First-principles data

compound & system & theory & remark & ionisation energy (mean of both faces) [eV] & electron affinity (mean of both faces) [eV] & calculated band gap (counting any surface states) [eV] \\
\hline
a free-standing (100) film of 6 cation layers cut from antipolar orthorhombic (Pbca) HfO2 & indexed on a 10.0 × 5.2 × 5.0 Å cell, with 1 HF taken up on each face per 26 Å² cell & HSE06 on r²SCAN+rVV10 geometries & not checked against measurements; sensitive to the arrangement of H; the k-mesh can miss a band edge & 8.97 & 3.02 & 5.9 \\